Task: estimate the DFT (r2SCAN) result for an O atom (bonded to 1 In and 2 Ga; 3.97 Å from the defect) at interstitial H (charge -1; as a hydroxyl; nearest metals Ga at 2.5 Å, Ga at 2.5 Å, Ga at 2.8 Å, Ga at 2.9 Å and In at 3.0 Å) in InGaZnO4 (amorphous) (remark: such values missed their lab check; a learned potential made the glass; metals trap two of the electrons, and in HSE06 such forms are almost never as stable as charge +1; includes a lasting rearrangement of the glass).
Answer: ¹⁷O NMR quadrupolar coupling parameter C_Q 5.36 MHz and asymmetry parameter η of the electric field gradient tensor 0.18